Computed values

* atomic H adsorbed on α-cristobalite SiO2(101) with 4.9 OCH3 per nm², coverage 0.61 per nm², reacted: CH4 (with CH3 from the surface, unbound): r2SCAN+rVV10 (remark: not checked against measurements; other products may be lower) reactive adsorption energy from the gas (negative if exothermic) -1.78 eV
* SOCl2 adsorbed on Si(100)-(2×1), with one OH and one H on each dimer, and every OH on the same side of the row, coverage 0.85 per nm², reacted: split into SCl2 (unbound) and O (on Si), 1 S-O bond opened: r2SCAN+rVV10 (remark: not checked against measurements; other products may be lower) reactive adsorption energy from the gas (negative if exothermic) -2.73 eV